Calculated properties

Hf2TeBr6 in P-1 by r2SCAN+rVV10 → mass fraction released as Br in the first step 4.1 %
LuSc2Te2Br5 in P-1 by r2SCAN+D4 → mass fraction released as Br in the first step 4.3 %